According to r²SCAN, Sc12PdIn3 in P4/mmm has a saturation magnetization of 0.18 T and a DOS spin polarization at EF of 48 %. At the r²SCAN level, Ni₂RhGa in No. 119 shows a saturation magnetization of 0.38 T and a DOS spin polarization at EF of -53 %. At the r²SCAN level, Ti2FeCo in P4/mmm shows a saturation magnetization of 0.22 T and a DOS spin polarization at EF of 52 %. At the r²SCAN level, Tl₃NpV₂S₆ in No. 12 shows a saturation magnetization of 0.34 T and a DOS spin polarization at EF of 100 %. At the r²SCAN level, CsRb₂NpF₈ in No. 119 shows a saturation magnetization of 0.096 T. According to r²SCAN, Sc₄Pb₂N in No. 139 has a saturation magnetization of 0.047 T and a DOS spin polarization at EF of 22 %. At the r²SCAN+U level, Rb₄CaPu₃O₈ in No. 166 shows a saturation magnetization of 0.56 T and a DOS spin polarization at EF of 100 %. At the r²SCAN+U level, Sr₃Ca₅Mn₇FeO₂₄ in No. 8 shows a saturation magnetization of 0.19 T and a DOS spin polarization at EF of 68 %. At the r²SCAN+rVV10 level, HfVSe₄ in No. 12 shows a saturation magnetization of 0.095 T and a DOS spin polarization at EF of 56 %. At the r²SCAN level, Eu(CO3)F in C2 shows a saturation magnetization of 1.01 T. According to r²SCAN, TiFe₃Co₄ in No. 47 has a saturation magnetization of 1.87 T and a DOS spin polarization at EF of 4 %. According to r²SCAN+rVV10, TlCe2Se6 in Immm has a saturation magnetization of 0.046 T and a DOS spin polarization at EF of 100 %. At the r²SCAN level, La₂Y₃Ni₂ in No. 12 shows a saturation magnetization of 0.062 T and a DOS spin polarization at EF of 33 %. According to r²SCAN, Co₃CdN in No. 221 has a saturation magnetization of 0.78 T and a DOS spin polarization at EF of -49 %. According to r²SCAN+rVV10, C₆H₂₂CuN₄O₈ in No. 2 has a saturation magnetization of 0.038 T. At the r²SCAN level, KPdU2S4 in Cmcm shows a saturation magnetization of 0.31 T and a DOS spin polarization at EF of 100 %.